According to HSE06 hybrid DFT, the (110) surface of CoNi2B [Cmcm] (5.2 Å film) (remark: doubtful: it includes the strain energy of another functional's geometry) has a surface energy per unit area of 2.34 J m-2.
At the DFT-LDA level, a (10-10) slab of rhombohedral Cd2HgO3 [R-3m, no. 166] (5.9 Å thick) (remark: doubtful: it includes the strain energy of another functional's geometry) shows a surface energy per unit area of 0.80 J m-2.